Within rev-vdW-DF2, ordered GeS0.125Se0.875 (Pm, #6) is found to have a cell parameter a of 8.745 Å, a cell length b of 3.866 Å, a lattice constant c of 10.95 Å, a theoretical density of 5.229 g/cc, a mean distance to the closest neighbouring atom of 2.566 Å and a β (conventional cell) of 90.17 degrees.